Simulation summary

Task: estimate the r2SCAN result for MgCo6Si6 (space group P6/mmm).
Answer: average volume per atom 12 A^3/atom

Task: estimate the PBEsol result for a neutral V_Cu center in TiNbCuAl5 (space group P4/mmm) (32-atom cell, from the pure elements).
Answer: ΔEf 1.3 eV

Q: What does RPBE give for La2AsN (space group P4/mmm)?
A: The ΔH_mix relative to LaN (Fm-3m) and LaAs (Fm-3m) is 368.7 meV per atom.

Task: estimate the LDA result for Mo substituting for Ti in TiNbC2 (space group R-3m) (1 in 7).
Answer: density of states within about 0.4 eV of the Fermi energy 0.342 states/eV per atom

Task: estimate the PBE result for an ultrathin sheet of beta-HfNI (3 layers).
Answer: calculated Eg 0.8 eV

Task: estimate the PBEsol result for a Sb_Ge center in a sheet of GeS (12.5% Sb) (remark: doubtful).
Answer: total spin magnetic moment of the cell 0.333 Bohr magnetons and largest single-site spin moment (m_max) 0.041 Bohr magnetons

Q: What does PBEsol give for Rb2LiInCl6 (space group Fm-3m)?
A: The average volume per atom is 26 A^3/atom.

Q: What does vdW-DF give for YScInAlN4 (space group Pm)?
A: The hole conductivity effective mass (directional harmonic mean) is 0.484 m₀.